Calculated properties

formula; symmetry; system; method; remark; result
adsorbate-free Si(001)-(2×1); -; reaction P2(g) → P2* (adsorption of a growth species), lateral cell area of 2.36 nm²; RPBE//r2SCAN+rVV10; not checked against measurements; ΔE_ads (negative when energetically favorable) -2.85 eV
the reaction Al(C2H5)I* → AlI* + C2H5* on Al-terminated Al3Ta(110); -; -; harmonic transition-state theory on r2SCAN+rVV10//rev-vdW-DF2; "the same calculation in rev-vdW-DF2 missed its lab check on barriers; the saddle has no imaginary mode on a rigid slab"; "log₁₀ of the forward rate constant kf (s⁻¹) at 200 °C 2.7; log₁₀ of the forward rate constant kf (s⁻¹) at 300 °C 4.3; log₁₀ of the forward rate constant kf (s⁻¹) at 400 °C 5.5"
amorphous In-Ga-Zn-O (In:Ga:Zn = 1:2:1); -; "Zn atom (neighbours O at 1.93, 1.94, 1.95 and 2.03 Å; nearest metal Ga at 3.10 Å), pristine structure from quench run 3"; r2SCAN ΔSCF; "not checked against measurements; a learned potential made the glass"; Zn 2p binding energy relative to the average for zinc in the defect-free film -0.42 eV
methyl-terminated OSG (SiCOH) with Me/Si ≈ 0.67 (Si27C18O45H54 cell); -; one Xe atom, at the minimum-energy site of one simulation cell, centre 2.93 Å from the closest atom of the guest-free glass, closest contact Xe···H = 3.07 Å; PBE0-D3(BJ) on r2SCAN+rVV10 geometries; "not checked against measurements; the glass is a bond-switching model"; solution energy E_sol (gas-phase reference, negative = bound) -0.30 eV
borosilicate glass (BSG) wet-etch step in which aqueous HF2⁻ cleaves the B–O bond of the model cluster [B(OH)F2-OSiH3]⁻; -; dissociative mechanism, 3 additional explicit waters, etchant concentration 1 mol/L; DLPNO-CCSD(T)/CBS//B3LYP-D4 plus ωB97M-V/SMD solvation; "this method missed its lab check; no saddle was found, so a constrained structure stands in for it; continuum solvation is poor at so high a charge"; Gibbs energy at 25 °C of the second transition state, where the boron–fluorine bond forms, referenced to infinitely separated reactants 88.9 kJ/mol
monoclinic hafnium dioxide; P21/c; S on the O site, charge -1, spin 1/2, on the O site with 3 Hf at a mean 2.08 Å, about C1 symmetry, nucleus: Hf with 6 O at 2.14 to 2.26 Å and 1 S at 2.39 Å, with the most spin; DD-PBE0 on HSE06 geometries; "hardly checked against measurements for such a metal; the orbital term is left out, and may be large; the isotropic part lacks core polarization"; "isotropic hyperfine coupling constant of ¹⁷⁷Hf -23.5 MHz; dipolar ¹⁷⁷Hf hyperfine coupling constant T (A∥ = a_iso + 2T) 6.43 MHz"
amorphous In-Ga-Zn-O (In:Ga:Zn = 1:1:2); -; "O atom (neighbours Zn at 2.00 Å (which has 4 O), In at 2.17 Å (5 O), In at 2.27 Å (5 O), In at 2.28 Å (5 O); 2.82 Å from the defect) at an O vacancy (charge +2; the missing O was bonded to 1 In, 1 Ga and 2 Zn; nearest metals Zn at 1.8 Å, In at 2.3 Å, Zn at 2.5 Å, Zn at 3.0 Å and Ga at 3.1 Å)"; r2SCAN ΔSCF; "not checked against measurements; a learned potential made the glass; includes a lasting rearrangement of the glass; without the cell's charged background, about 0.2 eV higher per unit of positive charge"; O 1s binding energy relative to the average for oxygen in the defect-free film -0.39 eV
elementary step Al(CH3)2F* + * → Al(CH3)F* + CH3* on Ru(0001); -; -; r2SCAN+rVV10//rev-vdW-DF2; "the same calculation in rev-vdW-DF2 missed its lab check; no saddle, as the path falls straight to the products; a reactant or product has no intact minimum"; apparent barrier along the proposed path, referenced to the gas-phase reactant -2.55 eV